compound	symmetry	method	remark	result
GaAlNP	R3m	MACE-MPA-0 (machine-learned potential)	-	C44 39.64 GPa; Poisson's ratio (Hill) 0.291; Vickers hardness (empirical model) 6.468 GPa; longitudinal sound velocity vl (polycrystalline) 6.271 km/s; polycrystalline shear wave velocity 3.402 km/s; Debye temperature from elastic constants 449.5 K
Ga2CaSb2O7	R32, rhombohedral	MACE-MPA-0 (machine-learned potential)	-	C44 12.68 GPa; Poisson's ratio (Hill) 0.358; longitudinal sound velocity vl (polycrystalline) 4.170 km/s; polycrystalline shear wave velocity 1.963 km/s; Debye temperature from elastic constants 257.9 K
SnGaNa	P63/mmc, hexagonal	SevenNet-l3i5 (machine-learned potential)	doubtful: it relaxed to a cell whose proportions differ from the given one's by over 8%	C44 5.68 GPa; Poisson's ratio (Hill) 0.329; longitudinal sound velocity vl (polycrystalline) 2.844 km/s; polycrystalline shear wave velocity 1.435 km/s; Debye temperature from elastic constants 158.0 K
InBNP	R3m, rhombohedral	PBEsol	-	C44 52.43 GPa; Poisson's ratio (Hill) 0.264; longitudinal sound velocity vl (polycrystalline) 6.779 km/s; polycrystalline shear wave velocity 3.837 km/s; Debye temperature from elastic constants 530.4 K
Ni2HfLaGe2	P-3m1, trigonal	MACE-MPA-0 (machine-learned potential)	-	C44 51.48 GPa; Poisson's ratio (Hill) 0.275; longitudinal sound velocity vl (polycrystalline) 4.635 km/s; polycrystalline shear wave velocity 2.581 km/s; Debye temperature from elastic constants 323.6 K
GaCuHf4C2	P-6m2, hexagonal	SevenNet-0 (machine-learned potential)	-	C44 53.56 GPa; Poisson's ratio (Hill) 0.314
Pd2CaP4	I4/mmm, tetragonal	PET-OMat-S (machine-learned potential)	-	C44 23.51 GPa; Poisson's ratio (Hill) 0.340
ScBa2O3F	P4/nmm, tetragonal	SevenNet-l3i5 (machine-learned potential)	-	C44 32.59 GPa; Poisson's ratio (Hill) 0.280; longitudinal sound velocity vl (polycrystalline) 4.971 km/s; polycrystalline shear wave velocity 2.746 km/s; Debye temperature from elastic constants 351.4 K
Fe2Ni3Au	P4/mmm	SevenNet-l3i5 (machine-learned potential)	-	C44 95.00 GPa; Poisson's ratio (Hill) 0.380; longitudinal sound velocity vl (polycrystalline) 4.923 km/s; polycrystalline shear wave velocity 2.164 km/s; Debye temperature from elastic constants 312.1 K
Ag2Li2KNBr2	R-3m, rhombohedral	PET-OMat-S (machine-learned potential)	-	C44 8.25 GPa; maximum phonon frequency at Γ (simulation cell) 624.7 1/cm; Poisson's ratio (Hill) 0.396; longitudinal sound velocity vl (polycrystalline) 3.067 km/s; polycrystalline shear wave velocity 1.273 km/s; Debye temperature from elastic constants 155.8 K
Sr5Se4Te	I4/m, tetragonal	PET-MAD-S 1.6 (machine-learned potential)	-	C44 21.11 GPa; Poisson's ratio (Hill) 0.232; longitudinal sound velocity vl (polycrystalline) 4.159 km/s; polycrystalline shear wave velocity 2.456 km/s; Debye temperature from elastic constants 254.9 K
Al2Cu2Ag2ZrHf	P-4m2, tetragonal	PET-OMAD-S (machine-learned potential)	-	C44 43.39 GPa; Poisson's ratio (Hill) 0.397; longitudinal sound velocity vl (polycrystalline) 4.330 km/s; polycrystalline shear wave velocity 1.787 km/s; Debye temperature from elastic constants 238.4 K
InHg2AuTe4	I-42m, tetragonal	PBEsol	-	C44 21.98 GPa; Poisson's ratio (Hill) 0.351; longitudinal sound velocity vl (polycrystalline) 2.956 km/s; polycrystalline shear wave velocity 1.415 km/s; Debye temperature from elastic constants 146.8 K
Hg2CdSTe2	P3m1, trigonal	PBEsol	-	C44 12.28 GPa; Poisson's ratio (Hill) 0.359; longitudinal sound velocity vl (polycrystalline) 3.014 km/s; polycrystalline shear wave velocity 1.411 km/s; Debye temperature from elastic constants 150.4 K
Zn2FeY3	P4/mmm, tetragonal	PET-OMat-S (machine-learned potential)	-	C44 10.47 GPa; Poisson's ratio (Hill) 0.325; longitudinal sound velocity vl (polycrystalline) 3.447 km/s; polycrystalline shear wave velocity 1.755 km/s; Debye temperature from elastic constants 209.9 K
chalcopyrite GaLiSe2	-	PET-MAD-S 1.6 (machine-learned potential)	-	C44 27.68 GPa; Poisson's ratio (Hill) 0.290; longitudinal sound velocity vl (polycrystalline) 3.863 km/s; polycrystalline shear wave velocity 2.102 km/s; Debye temperature from elastic constants 244.1 K